Calculated properties

According to r2SCAN, BaCa7W8O32 in P-4 has an orientationally averaged coefficient of linear thermal expansion α$_L$ at 300 K from fully quasiharmonic r²SCAN calculations of 13.9 ppm/°C and a degree of cancellation of the positive thermal expansivity contribution by negative-γ phonon modes at T = 300 K (r2SCAN meta-GGA) of 1 %.
According to r2SCAN, S$_8$V$_5$ in C2/m has an orientationally averaged coefficient of linear thermal expansion α$_L$ at 300 K from fully quasiharmonic r²SCAN calculations of 12.7 ppm/°C and a degree of cancellation of the positive thermal expansivity contribution by negative-γ phonon modes at T = 300 K (r2SCAN meta-GGA) of 0.00 %.
According to r2SCAN, Ca$_2$O$_6$PbZr in P-1 has an orientationally averaged coefficient of linear thermal expansion α$_L$ at 300 K from fully quasiharmonic r²SCAN calculations of 8.0 ppm/°C and a degree of cancellation of the positive thermal expansivity contribution by negative-γ phonon modes at T = 300 K (r2SCAN meta-GGA) of 0.00 %.
According to r2SCAN, Be$_2$MgN$_2$ in P-3m1 has an orientationally averaged coefficient of linear thermal expansion α$_L$ at 300 K from fully quasiharmonic r²SCAN calculations of 8.3 ppm/°C, a degree of cancellation of the positive thermal expansivity contribution by negative-γ phonon modes at T = 300 K (r2SCAN meta-GGA) of 0.00 %, a lowest linear thermal expansion coefficient in any direction at 300 K (r2SCAN) of 7.9 ppm/°C and a maximum coefficient of linear thermal expansion in any direction at 300 K (r2SCAN) of 8.4 ppm/°C.
At the r2SCAN level, CuO$_4$ScZn$_2$ in P-3m1 shows an orientationally averaged coefficient of linear thermal expansion α$_L$ at 300 K from fully quasiharmonic r²SCAN calculations of 4.2 ppm/°C and a degree of cancellation of the positive thermal expansivity contribution by negative-γ phonon modes at T = 300 K (r2SCAN meta-GGA) of 30 %.
At the r2SCAN level, Mn$_{13}$PbS$_{13}$Se in R3 shows an orientationally averaged coefficient of linear thermal expansion α$_L$ at 300 K from fully quasiharmonic r²SCAN calculations of 18.5 ppm/°C and a degree of cancellation of the positive thermal expansivity contribution by negative-γ phonon modes at T = 300 K (r2SCAN meta-GGA) of 0.00 %.